Simulation summary

formula; symmetry; case; theory; remark; result
Mo-doped MgZnO2 (Pmc2₁), 6.25% Mo_Mg, 1.3×10²¹ cm⁻³; -; ordered alloy, periodic array of neutral dopants, at the undoped r2SCAN lattice, site symmetry 1, no spin-orbit coupling; HSE06 on r²SCAN geometries; "not checked against measurements; another form is close in energy, and other methods may prefer it"; "E_V(doped) − E_V(undoped) with the host cores aligned -0.072 eV; Bloch spectral weight of the VB edge 90 %; Mo character of the VBM 0.5 %; doping-induced conduction band edge shift (aligned at the host cores) -0.199 eV; spectral weight retained by the conduction band edge 88 %; Mo character of the CBM 8.2 %"
WN; Pm-3m, cubic; bound S–vacancy pair, with the vacancy on the N site,; DFT (r2SCAN); "not checked against measurements; the lowest interstitial has a host atom off its site, which may take a high barrier to reach; in the undisturbed crystal it would dissolve less, bind to vacancies more strongly and perhaps move faster"; "log10 of the vacancy concentration per host atom required to trap 50% of the S at 100 °C -44.5; log10 of the vacancy concentration per host atom required to trap 50% of the S at 400 °C -24.5; log10 of the vacancy concentration per host atom required to trap 50% of the S at 800 °C -15.2"
alpha-Al2O3; -; Hf–vacancy complex (HfAl–VAl), charge +1, spin 3/2, about C1 symmetry, nucleus: O with 3 Al at 1.89 to 1.95 Å, 3.23 Å from the atom with the most spin; hybrid DFT (HSE06); the ground state is unsure; spin-up minus spin-down p occupation in the atom's PAW sphere 0.653 electrons
coherent periodic TiO2/GeO2 multilayer in the anatase structure with (100)-oriented layers; -; 2 and 2 cation planes in turn, stress-free, space group Pmna, the ideal anatase cell's axes; DFT (LDA); the same calculation in r2SCAN+rVV10 missed its lab check; "a-axis soft-mode frequency 292 cm-1; frequency of the b-polarised soft phonon 279 cm-1; soft-mode frequency ω_s in the c direction 321 cm-1; Δε_soft/ε_ion along a 0.55; relative weight of the soft mode in the phonon part of the permittivity (E ∥ b) 0.36; relative contribution of the soft mode to the lattice dielectric constant along c 0.25"
bare bixbyite In2O3(111); -; reaction InCl3* + PMe3(g) → InCl3(PMe3)* at a top In atom (originally bonded to 5 O), 1.78 nm² cell; rev-vdW-DF2//r²SCAN+rVV10; "not checked against measurements; a state may be metastable; the last uptake includes an O atom's return to its site"; reaction energy ΔE for taking up the ligand -1.18 eV
(0001)-oriented wurtzite-type Al0.86Sc0.14N between N-terminated WN(0001) electrodes at zero bias; -; 8 cation planes thick, ordered alloy with zigzag chains of the rarer cation, NiAs-type WN strained to fit the film, abrupt single-domain model, at the interface that the polarization points away from; r²SCAN+rVV10; "not checked against measurements; an electrode reconstructed"; "d(outermost film cations–first electrode plane) 2.14 angstrom; buckling of the interfacial electrode plane 0.18 angstrom; Q_Bader/A of the electrode's nearer half -2.47 e/nm²; average atoms-in-molecules (AIM) charge q(N) of the film's outermost nitrogen -1.63 e; maximum vertical offset Δz of the film's N from its outermost cations (positive toward the electrode) 0.70 angstrom"
amorphous In-Ga-Zn-O (In:Ga:Zn = 3:2:1); -; "In atom (bonded to 6 O; 3.81 Å from the defect) at an O vacancy (charge 0; the missing O was bonded to 2 In and 1 Ga; nearest metals In at 1.7 Å, In at 1.9 Å, Ga at 2.6 Å, Ga at 3.1 Å and Ga at 3.4 Å)"; HSE06 on r²SCAN geometries; "such values missed their lab check, which had only other elements; a learned potential made the glass"; indium-115 quadrupolar coupling C_Q -168 MHz
MgZnO2 (Pmc21) with In on 6.25% of the Zn sites (1.3×10²¹ cm⁻³); -; ordered alloy, periodic array of neutral dopants, at the undoped r2SCAN lattice, no spin-orbit coupling; LAK on r²SCAN geometries; the same calculation in HSE06 missed its lab check; theoretical dopant-induced band-gap change ΔE_g between host-derived band edges -0.179 eV
the aqueous cleavage of the Si-O bond of SiF-O at a corner of the prism Si6O9, on the edge between its two triangles, whose other corners bear H (a cluster model of SiO2) by H3PO4; -; 3 further explicit waters, etchant at 1 mol/L, associative path; r²SCAN-D4/SMD//B3LYP-D4; "this method missed its lab check; the change with temperature is unreliable; the vibrations don't confirm a saddle"; "common logarithm of the transition-state theory (TST) rate per bond per second in 1 molar etchant at 80 °C 2.1; common logarithm of the transition-state theory (TST) rate per bond per second in 1 molar etchant at 160 °C 2.0"
gas-phase ligand exchange between WO2Cl2 and Ga(CH3)3 to form WO2(CH3)Cl and Ga(CH3)2Cl; -; -; r²SCAN-D4//ωB97X-D3(BJ); "not checked against measurements; DFT didn't confirm the whole path; part of the path wasn't followed, so the barrier may be higher"; enthalpy barrier at 298 K for the singlet channel relative to the free reactants -7.3 kJ/mol
TiN(001)/a-HfO2/a-SiO2/TiN(001) with 1.7 nm⁻² of excess O; -; "added O atom (bonded to 5 Ti at 2.08 to 2.24 Å; in the electrode's outer plane against the amorphous HfO2) at O on N's site (in the electrode's outer plane against the amorphous HfO2) in a stack"; DFT (r2SCAN); "one small model of the interface; the stack has a lower, rebuilt form"; topological (Bader) charge of O in the ground state -1.39 e
wurtzite GaN; P63mc; S on N's site next to a vacancy of N, charge +1, spin 1/2, about C1 symmetry, nucleus: S with 4 Ga at 2.26 to 2.34 Å, part of the defect, 3.61 Å from the atom with the most spin; r²SCAN on HSE06 geometries; the isotropic part lacks core polarization; "isotropic component of the sulfur-33 hyperfine interaction -1.68 MHz; uniaxial hyperfine constant (A∥ − a)/2 of sulfur-33 -0.37 MHz"
Si2H6* + F* → SiH3SiH2* + HF* on Rh(111) predosed to 9.9 F per nm²; -; supercell area of 1.01 nm²; rev-vdW-DF2; "not checked against measurements; it may split as it lands; an adsorbed state may be short-lived"; ΔE of reaction with adsorbates at infinite separation -1.84 eV
hydroxylated monoclinic HfO2(-111), with 2.3 terminal OH and 2.3 bridging OH per nm²; -; band of the Si-O stretch of O bonded to Hf and Si (one mode per cell) at the reacting site after the step O-H* + Si2Cl6 → O-Si(SiCl3)Cl2* + HCl (SiCl3 = trichlorosilyl), 1.3 nm² cell; rev-vdW-DF2; the product may have lower forms; d_avg of the bonds involved in the stretching mode 1.655 angstrom
anatase polymorph of TiO2 doped substitutionally with 1 Lu (for Ti) and interstitially with 1 H per 16 formula units; -; most stable ordering found, relaxed to zero stress, space group Pm, a ≤ b in the parent anatase cell, single domain at 0 K, clamped lattice; r²SCAN+rVV10 with PBEsol's Born charges and ε∞; this method missed its lab check; "average static dielectric constant 48.1; ε_a(0) 63.6; static permittivity ε_b 54.3; static k value in the c direction 26.2"
Pd_4 on low-temperature (α) cristobalite SiO2(101), 4.9 F·nm⁻²; -; most stable cluster geometry obtained, surface reaction not included; HSE06+D3(BJ)//r²SCAN+rVV10; the same calculation in r2SCAN+rVV10 missed its lab check; "per-atom atomization energy of the supported cluster, to free atoms and the bare surface 1.56 eV; E_2 + E_2 − E_N (adsorbed clusters, N the total number of atoms) 3.08 eV"
4H-SiC; -; C–O complex (CSi–OC), 4H polytype, charge +1, spin 1/2, on the hexagonal site of C and the quasi-cubic site of Si, about Cs symmetry, nucleus: Si with 4 C at 1.87 to 1.91 Å, 2.67 Å from the atom with the most spin, mean of 2 alike; PBEsol on HSE06 geometries; the isotropic part lacks core polarization; "²⁹Si Fermi contact term -66.3 MHz; A_dip(²⁹Si) (A∥ = A_iso + 2A_dip) -3.96 MHz"
Sb_4/MgO(100) (clean surface); -; unreacted adsorbed state; r²SCAN+rVV10; this method missed its lab check; energy of the heaped or upright form relative to the flat-lying form -1.32 eV
amorphous gallium zinc oxide with an atomic Ga:Zn ratio of 5:1; -; O atom (neighbours Ga at 1.95 Å (which has 5 O), Ga at 1.97 Å (5 O), Ga at 2.09 Å (5 O), Zn at 2.21 Å (5 O)), pristine, quenched model 1, 1 eV broadening, energies calibrated against the measured ZnO peak; LAK with a full core hole on r²SCAN geometries; "such values missed their lab check; a learned potential made the glass"; "O K-edge XANES onset energy at σ = 0.25 Mb 532.44 eV; normalized first moment of the O K-edge XAS spectrum over 528–548 eV 538.77 eV; E_peak (O K-edge XAS, peak 1 of 3) 533.7 eV; energy of the 2nd of 3 maxima in the oxygen K-edge X-ray absorption spectrum 540.2 eV; oxygen K-edge NEXAFS peak position (3rd peak out of 3) 542.3 eV"
bare cubic TaN(100), distorted; -; "C atom (bonded to O and W, and to 2 Ta of the surface; one of 2 alike) of intact adsorbed W(CO)6, coverage 0.65 per nm²"; r²SCAN ΔSCF on r²SCAN+rVV10 geometries; "its lab check passed, but had no case like this; the thin slab distorts; the surface is metastable, as it has a lower form; a lower magnetic state wasn't used; the slab is probably too thin, so it may be 0.4 eV off"; C 1s BE (vs. E_F, one-point calibration to experiment) 284.45 eV
amorphous indium zinc oxide with an atomic In:Zn ratio of 2:1; -; "O atom (bonded to 2 In and 2 Zn; 2.81 Å from the defect) at an O vacancy holding two H (charge 0; as two H on metals; the missing O was bonded to 2 In and 2 Zn; nearest metals Zn at 2.1 Å, In at 2.3 Å, In at 2.5 Å, In at 3.0 Å and Zn at 3.3 Å)"; LAK on r²SCAN geometries; "such values missed their lab check; a learned potential made the glass; includes a lasting rearrangement of the glass; the sign means little, as η is near 1"; ¹⁷O quadrupole coupling constant (C_Q) -2.63 MHz
SiCHCH2 adsorbed on Al/Cu-terminated θ-CuAl2(101); -; -; RPBE//rev-vdW-DF2; the same calculation in rev-vdW-DF2 missed its lab check; formation energy referenced to gas-phase CH4, SiH4 and H2 3.05 eV
amorphous In-Ga-Zn-O (In:Ga:Zn = 1:3:6); -; "O atom (neighbours Ga at 1.84 Å (which has 4 O), Zn at 1.84 Å (3 O), Ga at 1.87 Å (4 O); 3.2 Å from the defect) at an O vacancy (charge +2; the missing O was bonded to 2 Ga and 1 Zn; nearest metals Ga at 1.8 Å, Zn at 1.9 Å, Ga at 2.7 Å, In at 3.1 Å and Zn at 3.1 Å)"; r²SCAN ΔSCF; "not checked against measurements; a learned potential made the glass; without the cell's charged background, about 0.2 eV higher per unit of positive charge"; O 1s binding energy relative to the average for oxygen in the defect-free film 0.77 eV
ScAl7N8; Cm; Pb on Sc's site, an ordered alloy; hybrid DFT (HSE06); -; "Pb–N nearest-neighbour bond length for charge +1 2.08 angstrom; Pb dopant offset from the lattice site at q = +1 0.04 angstrom; Pb–N nearest-neighbour bond length for charge 0 2.19 angstrom; Pb dopant offset from the lattice site at q = 0 0.12 angstrom; Pb–N nearest-neighbour bond length for charge -1 2.23 angstrom; Pb dopant offset from the lattice site at q = -1 0.20 angstrom"